According to DD-PBE0 on HSE06 geometries, the Ir_i defect in β-silicon nitride (P63/m) (charge 0, spin 1/2, about C1 symmetry, nucleus: Ir with 3 N at 2.23 to 2.43 Å and 1 Si at 2.34 Å, part of the defect and with the most spin) (remark: transition-metal guests' couplings missed their lab check; much of the isotropic part may be the PAW potential's error; the PAW potential made test molecules' isotropic parts too large; the orbital term is left out, and may be large; the isotropic part lacks core polarization) has an isotropic ¹⁹³Ir hyperfine coupling a of 105 MHz.